Computed values

When the (110) surface of YPdGe₂ (yttrium palladium germanide) (space group P2₁/m) (8.6 Å film) is calculated with DFT-PBEsol, the surface energy is 1.1 J/m². We ran HISS on a sheet of W2S3Te (space group P2/m) (3 layers) and found that its calculated smallest direct gap is 1.985 eV and its hole mass (harmonic mean over directions) is 0.768 m_e. We ran SCAN+rVV10 on an Al₂BAs₃(100) slab (space group I-4m2) (5.6 Å film) (remark: doubtful: it includes the strain energy of another functional's geometry) and found that its surface energy is 1.0 J/m². We ran r2SCAN+D3(BJ) on a 2D form of β-TcCl₃ (3 layers) and found that its calculated band gap is 0.0 eV.